Simulation summary

r2SCAN run on Al4Zn3AgLa2 (P-4m2) finished: E_f = -0.46 eV per atom